We ran DFT (r2SCAN) on PdAuF6 (space group P21/c) and found that its electron effective mass is 4.10 m₀. When Ag(XeF2)2(PF6) (space group I4/mcm) is calculated with r²SCAN+rVV10, the electron effective mass is 1.90 m₀. We ran r²SCAN+rVV10 on C14H12CoN8 (space group P-1) and found that its electron effective mass is 13.00 m₀. We ran DFT (r2SCAN) on AcZrRuO6 (space group P312) and found that its electron effective mass is 8.60 m₀. When TaVO5 (space group P4/n) is calculated with DFT (r2SCAN), the electron effective mass is 1.00 m₀. We ran r²SCAN+rVV10 on C8HCsN4O2 (space group P-1) and found that its electron effective mass is 17.00 m₀. We ran r²SCAN+U+rVV10 on CrHP2O7·7H2O (space group P-1) and found that its electron effective mass is 37.00 m₀. We ran r²SCAN+rVV10 on SrTa2S6 (space group C2/m) and found that its electron effective mass is 1.00 m₀. We ran DFT (r2SCAN) on Er4Si2O7S3 (space group I41/amd) and found that its electron effective mass is 1.40 m₀. We ran r²SCAN+rVV10 on C10H8CuN2O6V2 (space group P-1) and found that its electron effective mass is 28.00 m₀. We ran DFT (r2SCAN) on RbTiF5 (space group Imma) and found that its electron effective mass is 6.00 m₀. We ran r²SCAN+U on Li2Mn3O7 (space group P-1) and found that its electron effective mass is 1.90 m₀.